We ran hybrid DFT (HSE06) on nitrogen substituting for oxygen in amorphous indium gallium zinc oxide (In:Ga:Zn = 5:1:3) (at an O site originally bonded to Zn at 1.99 Å, In at 2.08 Å, Zn at 2.12 Å, In at 2.19 Å) (remark: a learned potential made the glass; not checked against measurements, and a related check on crystals missed; the RPA puts such levels lower in energy; one site in one model; may include the glass's own relaxation) and found that its (+/-) transition level below the conduction band is 0.50 eV.
When the reaction Mo((CH3)3CN)2(N(CH3)2)2(g) + 2 BH3(g) → Mo(s) + 2 BH2N(CH3)2(g) + 3 C2H4(g) + 2 HCN(g) + 3 H2(g) is calculated with RPBE//rev-vdW-DF2 (remark: this method missed its lab check, putting depositions too far uphill), the electronic reaction energy ΔEr is 2.12 eV, the Gibbs free energy of reaction at 200 °C and 1 bar partial pressure of each gas is -3.44 eV, the Gibbs free energy of reaction at 300 °C and 1 bar partial pressure of each gas is -4.44 eV and the Gibbs free energy of reaction at 400 °C and 1 bar partial pressure of each gas is -5.43 eV.
We ran r2SCAN+rVV10 on the band of the O-H stretch of hydrogen-bonded OH bonded to Si (the highest in wavenumber of 3 such; one mode per cell) at the reacting site after the step O-H* + Hf(NEtMe)4 → O-Hf(NEtMe)3* + HNEtMe on amorphous SiO2 surface with 4.1 OH groups per nm² (1.5 nm² cell) (remark: one small patch, and a learned potential made the glass; the product may have lower forms) and found that its average length of the stretching bonds is 0.981 Å, its Cartesian interatomic force constant along the bond is 40.4 eV/Å² and its H···O H-bond distance is 1.80 Å.
We ran r2SCAN+rVV10 on a cell of 16 MgO formula units in the NaCl structure with 4 Be substituting for Mg (one quasi-random cell, (111) film clamped to the lattice of VN, space group P1) (remark: not checked against measurements; for one orientation of the dopants) and found that its theoretical band gap is 5.5 eV.